Crystal  Symmetry  Theory  Result
C$_{22}$H$_{24}$N$_2$NiO$_8$  P$\bar{1}$  r²SCAN+rVV10  per-atom electron population of the occupied N(2p) states 3.6; occupied N 2p band center relative to the valence band maximum -5.03 eV; per-atom electron population of the occupied H(1s) states 0.6; occupied H 1s band center relative to the valence band maximum -6.57 eV; per-atom electron population of the occupied Ni(3d) states 8.3; occupied Ni 3d band center relative to the valence band maximum -1.25 eV
C$_8$H$_{11}$ClCuN$_2$O$_3$S  P$\bar{1}$  r²SCAN+rVV10  ΔH$_f$ -0.3 eV/atom
B2 Hf3 Ir5  P4/mbm  r2SCAN  interband imaginary permittivity ε″ at 0.5 eV 7.5; interband imaginary permittivity ε″ at 0.75 eV 7.4; interband imaginary permittivity ε″ at 1 eV 5.4; interband imaginary permittivity ε″ at 1.25 eV 6.5; interband imaginary permittivity ε″ at 1.5 eV 11; interband imaginary permittivity ε″ at 2 eV 15
As1 Hf1 Na1 O5  C2/c  r2SCAN  valence-band separation E$_{v1}$ − E$_{v2}$ 0.17 eV